Computed values

- Be2PN3 (space group Cmc21, #36): DFT-PBEsol transverse elastic wave velocity in the polycrystal 7.507 km/s, Debye temperature (elastic) 1242 K
- Y2BiSbSe6 (space group Pm, #6): DFT-PBEsol transverse elastic wave velocity in the polycrystal 1.961 km/s, Debye temperature (elastic) 220.8 K
- Zn6S3TeSe2 (space group C2, #5): PET-OMat-S (machine-learned potential) transverse elastic wave velocity in the polycrystal 2.473 km/s, Debye temperature (elastic) 289.7 K
- InAl3As2Sb2 (space group R3m, #160): DFT-PBEsol transverse elastic wave velocity in the polycrystal 2.589 km/s, Debye temperature (elastic) 285.3 K
- Ta2VFeCo2 (space group C2/m, #12): DFT-HSE06 transverse elastic wave velocity in the polycrystal 2.765 km/s, Debye temperature (elastic) 394.5 K
- Ti4CoCuAl4 (space group Amm2, #38): SevenNet-l3i5 (machine-learned potential) transverse elastic wave velocity in the polycrystal 2.876 km/s, Debye temperature (elastic) 392.9 K
- ordered ScSi0.25Ge0.75 (space group Cm, #8): PET-OMAD-S (machine-learned potential) transverse elastic wave velocity in the polycrystal 3.658 km/s, Debye temperature (elastic) 457.3 K
- Nb8Cu2AlIn (space group P422, #89): MACE-MPA-0 (machine-learned potential) transverse elastic wave velocity in the polycrystal 2.054 km/s, Debye temperature (elastic) 266.5 K
- LaSc2In3Te6 (space group Cm, #8): DFT-PBEsol transverse elastic wave velocity in the polycrystal 1.684 km/s, Debye temperature (elastic) 177.1 K
- Nb4VCrMn6 (space group I4/mmm, #139): MACE-MPA-0 (machine-learned potential) transverse elastic wave velocity in the polycrystal 2.809 km/s, Debye temperature (elastic) 394.3 K
- B5P2AsSb2 (space group C2, #5): DFT-PBEsol transverse elastic wave velocity in the polycrystal 4.854 km/s, Debye temperature (elastic) 656.4 K
- KTl2TaO4 (space group Cm, #8): DFT-PBEsol transverse elastic wave velocity in the polycrystal 1.053 km/s, Debye temperature (elastic) 127.7 K
- CaEu5Zn4Ga2 (space group I4/mmm, #139): PET-OMat-S (machine-learned potential) transverse elastic wave velocity in the polycrystal 1.923 km/s, Debye temperature (elastic) 213.0 K
- Lu2ScSn3O6 (space group C2/m, #12): SevenNet-l3i5 (machine-learned potential) transverse elastic wave velocity in the polycrystal 2.625 km/s, Debye temperature (elastic) 346.1 K
- Ta2Fe3Ni (space group R-3m, #166): DFT-PBEsol transverse elastic wave velocity in the polycrystal 3.161 km/s, Debye temperature (elastic) 452.0 K
- lanthanum oxide (space group R-3c, #167): DFT-PBEsol transverse elastic wave velocity in the polycrystal 2.574 km/s, Debye temperature (elastic) 332.8 K [measured: La2O3 (P-3m1): Debye temperature 433 K]
- Mg2GaSi (space group Amm2, #38): DFT-HSE06 transverse elastic wave velocity in the polycrystal 3.273 km/s, Debye temperature (elastic) 403.6 K
- Sn5Pb3O12 (space group P1, #1): DFT-PBEsol transverse elastic wave velocity in the polycrystal 2.257 km/s, Debye temperature (elastic) 306.6 K
- Zn2HfO4 (space group Imma): HISS transverse elastic wave velocity in the polycrystal 3.020 km/s, Debye temperature (elastic) 444.0 K
- Zn2Al3GaO8 (space group R-3m): MACE-MPA-0 (machine-learned potential) transverse elastic wave velocity in the polycrystal 4.322 km/s, Debye temperature (elastic) 665.5 K
- Ru3Pt (space group Pm-3m): DFT-r2SCAN transverse elastic wave velocity in the polycrystal 3.684 km/s, Debye temperature (elastic) 505.2 K
- Fe6AlGe (space group P4/mmm): DFT-PBEsol transverse elastic wave velocity in the polycrystal 3.195 km/s, Debye temperature (elastic) 470.7 K
- CaPb4Se3S2 (space group Cm, #8): DFT-PBEsol transverse elastic wave velocity in the polycrystal 2.045 km/s, Debye temperature (elastic) 226.4 K
- CaCd2Al2Se6 (space group P1, #1): DFT-PBEsol transverse elastic wave velocity in the polycrystal 1.589 km/s, Debye temperature (elastic) 174.8 K
- Nb4CN3 (space group Fmm2): MACE-MPA-0 (machine-learned potential) transverse elastic wave velocity in the polycrystal 4.174 km/s, Debye temperature (elastic) 624.9 K
- Ti4CoAg (space group P4/mmm, #123): DFT-PBEsol transverse elastic wave velocity in the polycrystal 3.106 km/s, Debye temperature (elastic) 416.9 K
- HfZrNi4B4 (space group Cmmm, #65): MACE-MPA-0 (machine-learned potential) transverse elastic wave velocity in the polycrystal 3.875 km/s, Debye temperature (elastic) 586.6 K
- YBi3Se4F4 (space group P3m1, #156): HSE06+D3(BJ) transverse elastic wave velocity in the polycrystal 1.751 km/s, Debye temperature (elastic) 212.1 K
- ordered MgS0.2Se0.8 (space group Immm, #71): DFT-PBEsol transverse elastic wave velocity in the polycrystal 3.405 km/s, Debye temperature (elastic) 415.7 K
- Ca2Os2Si2C (space group C2/m): DFT-PBEsol transverse elastic wave velocity in the polycrystal 2.968 km/s, Debye temperature (elastic) 381.4 K
- Rh2Ni2Mg3In (space group Fmmm): MACE-MPA-0 (machine-learned potential) transverse elastic wave velocity in the polycrystal 2.667 km/s, Debye temperature (elastic) 358.6 K
- TaNb3V6Al2 (space group R3m, #160): PET-OMat-S (machine-learned potential) transverse elastic wave velocity in the polycrystal 2.864 km/s, Debye temperature (elastic) 385.1 K